DFT results

r2SCAN+rVV10 gives CsK2HgBr5 (No. 71) an electron effective mass along [100] of 0.47 m_0, an electron effective mass along the b axis of 0.54 m_0 and an effective mass of electrons along the crystallographic c axis of 1.2 m_0.

r²SCAN predicts that Zr2Rh5Sn (Pbam) has an ε′(633 nm) of 15 and an ε2 at 633 nm of 32.

r²SCAN gives Sr2Ag5Ga2 (No. 123) a free-carrier plasma frequency of 4.70 eV, a Fermi velocity vF (rms) of 6.80 ×10⁵ m/s, an interconnect figure of merit ρλ of 16.7 ×10⁻¹⁶ Ω m², a lowest free-carrier plasma energy of 4.58 eV, a largest intraband plasma frequency of 4.76 eV and a ρ × λ (best axis) of 16.7 ×10⁻¹⁶ Ω m².

r²SCAN predicts that Sr3Pd2O5 (No. 71) has a reflectance at 450 nm of 20 %, a reflectance at 550 nm of 26 %, a reflectance at 633 nm of 25 % and a reflectance at 650 nm of 24 %.

r²SCAN predicts that FeBON (Pmc21) has an elastic stiffness constant C11 of 529 GPa, an elastic stiffness constant C12 of 82.1 GPa, an elastic stiffness constant C13 of 75.2 GPa, an elastic stiffness constant C22 of 535 GPa, an elastic stiffness constant C23 of 212 GPa and an elastic stiffness constant C33 of 373 GPa.

r²SCAN predicts that Ni2Rh3Pt3 (No. 47) has a magnetisation μ0M of 0.44 T and a spin polarization at EF of -34 %.

r²SCAN gives K2CuRhCl6 (No. 225) a volume per atom of 22.6 Å3/atom.

r²SCAN gives Y3Co2In (No. 123) a d ln μ/d ln V of the magnetic moment μ of 0.93 and a bulk modulus of elasticity of 69.1 GPa.

r²SCAN predicts that SrPd2Ag4 (No. 139) has an imaginary dielectric function ε2 (interband only) at 3 eV of 8.0 and an imaginary dielectric function ε2 (interband only) at 5 eV of 3.8.

r²SCAN predicts that Ba3Pt7Cu2 (No. 166) has a N(EF) of 0.38 per eV per atom.

r2SCAN+rVV10 gives La4SiTeSe2 (No. 10) a 5s orbital population per Te atom (occupied states) of 1.5, a tellurium 5s band centre (filled states only, Fermi level at zero) of -12.03 eV, a 5p orbital population per Te atom (occupied states) of 4.3, a tellurium 5p band centre (filled states only, Fermi level at zero) of -3.74 eV, a 4p orbital population per Se atom (occupied states) of 4.5 and a selenium 4p band centre (filled states only, Fermi level at zero) of -4.10 eV.

HSE gives Rb2KPaSe4 (No. 10) a computed band gap of 2.23 eV.

r²SCAN predicts that VWB2 (No. 26) has an imaginary dielectric function ε2 (interband only) at 3 eV of 14 and an imaginary dielectric function ε2 (interband only) at 5 eV of 11.

r2SCAN+rVV10 predicts that K2TbScTe4 (No. 10) (remark: 4f levels left out) has a ΔE_hull of 9 meV/atom, a D_calc of 4.90 g/cm3 and a formation energy with SOC of -1.552 eV/atom.

r2SCAN shifted to the HSE06 gap gives Cs4RhO5 (No. 79) a computed absorption onset energy minus bandgap of 0.03 eV, an energy at which direct absorption first reaches 10 per micrometre of 2.70 eV, a direct contribution to the absorption coefficient at 589 nm of 0.00 per μm and an ideal solar cell efficiency for a 0.5 μm thick absorber with direct absorption only of 18.3 %.

r²SCAN predicts that Hf2Ni3Au (P4mm) has a 5d orbital population per Hf atom (occupied states) of 3.2, a hafnium 5d band centre (filled states only, Fermi level at zero) of -2.57 eV, a 3d orbital population per Ni atom (occupied states) of 8.9, a nickel 3d band centre (filled states only, Fermi level at zero) of -1.65 eV, a 5d orbital population per Au atom (occupied states) of 9.5 and a gold 5d band centre (filled states only, Fermi level at zero) of -5.31 eV.

r2SCAN+rVV10 predicts that Fr2LiAmBr6 (No. 225) has a net magnetization of 0.60 μB per atom.

r2SCAN+rVV10 predicts that C12H16INO2S (P21) has a volume per atom of 9.9 Å3/atom.

r2SCAN shifted to the HSE06 gap predicts that RbAgBiF5 (No. 15) has an energy at which direct absorption first reaches 1 per micrometre of 4.83 eV, a computed absorption onset energy minus bandgap of 0.27 eV, an energy at which direct absorption first reaches 10 per micrometre of 5.28 eV, a direct contribution to the absorption coefficient at 589 nm of 0.00 per μm and an ideal solar cell efficiency for a 0.5 μm thick absorber with direct absorption only of 0.0 %.

r2SCAN shifted to the HSE06 gap gives Cs2Cu3PdF12 (No. 166) a n∞ of 1.77, an optical permittivity ε_opt of 3.14, a RI at 589 nm of 1.90, an optical birefringence (λ → ∞) of 0.151, a refractive-index anisotropy at 589 nm of 0.265 and an Abbe number Vd of 5.5.

r2SCAN+U gives FeInCrF6 (No. 5) a valence-band separation Ev1 − Ev2 within the VBM spin channel of 0.84 eV and an energy distance to the opposite-spin VBM of 0.64 eV.

r²SCAN gives RbPu(CO3)2 (No. 15) a formation energy of -2.21 eV/atom.

r2SCAN+U gives KGdNiO3 (No. 63) a valence-band separation Ev1 − Ev2 within the VBM spin channel of 0.05 eV.

r2SCAN+rVV10 predicts that Ag2HgSnI6 (P1) has a mean net atomic charge of Ag from Bader analysis of 0.36 e, a mean net atomic charge of Hg from Bader analysis of 0.42 e, a mean net atomic charge of Sn from Bader analysis of 0.97 e and a mean net atomic charge of I from Bader analysis of -0.35 e.

r2SCAN+rVV10 predicts that Zr6RuCl15 (No. 229) has a 4d orbital population per Zr atom (occupied states) of 2.6, a 4d orbital population per Ru atom (occupied states) of 7.2, a ruthenium 4d band centre (filled states only, Fermi level at zero) of -2.72 eV, a 3p orbital population per Cl atom (occupied states) of 5.4 and a chlorine 3p band centre (filled states only, Fermi level at zero) of -4.47 eV.

r²SCAN predicts that Ti3Cr2Ga6 (No. 59) has a 3d orbital population per Ti atom (occupied states) of 3.0, a titanium 3d band centre (filled states only, Fermi level at zero) of -1.73 eV, a 3d orbital population per Cr atom (occupied states) of 5.0, a chromium 3d band centre (filled states only, Fermi level at zero) of -2.22 eV, a 4s orbital population per Ga atom (occupied states) of 1.1 and a gallium 4s band centre (filled states only, Fermi level at zero) of -6.80 eV.

r²SCAN gives B2 TmMg (No. 221) an average volume of thulium atoms by Bader partitioning of 25.6 Å³ and an average volume of magnesium atoms by Bader partitioning of 27.0 Å³.

r2SCAN+rVV10 gives C20H14Co (No. 2) a ΔE_hull of 202 meV/atom, a crystal binding energy relative to isolated atoms of 5.41 eV/atom and a D_calc of 1.63 g/cm3.

r2SCAN+rVV10 gives LiAuI4 (No. 14) a formation energy of -0.50 eV/atom.

r²SCAN gives KGaP2S7 (No. 5) a Ga quadrupolar coupling constant CQ (absolute value) of 8.82 MHz, a highest Ga NQR frequency of 4.43 MHz, a phosphorus electric field gradient (Vzz) of 3.24 ×10²¹ V/m² and a ηQ(P) of 0.25.

HSE predicts that CaVF5 (No. 15) has a computed band gap of 3.66 eV.

r²SCAN predicts that Ba2PdPt3As4 (No. 115) has a 4s orbital population per As atom (occupied states) of 1.7, an arsenic 4s band centre (filled states only, Fermi level at zero) of -11.31 eV, a 4p orbital population per As atom (occupied states) of 3.8 and an arsenic 4p band centre (filled states only, Fermi level at zero) of -3.75 eV.